Simulation summary

HSE06 run on AcAs (P63/mmc) finished: calculated E_gap = 0.6 eV
r²SCAN+U run on ReTi2LaBaKO9 (P3m1) finished: V/N = 12 Å3/atom
r2SCAN run on BiY2Se (P63/mmc) finished: E_form = -1.5 eV per atom
r²SCAN+rVV10 run on HfZnP (P3m1) finished: V/N = 17 Å3/atom
r²SCAN+U run on NiZr2O5 (Cmmm) finished: V/N = 13 Å3/atom
r²SCAN+U run on NiPd2F6 (P21/c) finished: V/N = 13 Å3/atom
r2SCAN run on Pt4Si (P63/mmc) finished: V/N = 15 Å3/atom
r2SCAN run on Hf2BaO5 (Fddd) finished: E_form = -3.6 eV per atom
r²SCAN+rVV10 run on Rh2ZnSiS6 (I41/amd) finished: E_form = -0.7 eV per atom
r²SCAN+DMFT at 600 K with a fixed double counting, paramagnetic run on full-Heusler TiMn2Si, double counting: fixed, bands: r2scan, kelvin: 600 finished: calculated paramagnetic-phase band gap from dynamical mean-field theory = 0.0 eV, largest persistent on-site moment along one axis in the paramagnetic DMFT solution = 0.67 Bohr magnetons, maximum instantaneous local moment along a single axis (DMFT) = 1.96 Bohr magnetons
r2SCAN run on Zr2Hf6C (Pmn21), NM calculation finished: E_form = -0.2 eV per atom
r²SCAN+U run on NiSr4O5 (C2/m), NM calculation finished: V/N = 15 Å3/atom
r²SCAN+rVV10 run on FeTlTe2 (I-4m2) finished: ρ_calc = 7.05 g/cm3, formation energy with respect to competing phases = 57 meV atom⁻¹, E_coh = 3.21 eV per atom
r²SCAN+rVV10 run on Nb2ZrO5 (P-1) finished: net magnetic moment μ = 0.0 μ_B/atom
r2SCAN run on GaTa3O9 (Amm2), no spin finished: E_form = -2.8 eV per atom
HSE06 run on K2OsNbO6 (Fm-3m) finished: calculated lowest direct bandgap = 0.93 eV, ρ_calc = 6.25 g/cm3, formation energy with respect to competing phases = 5 meV atom⁻¹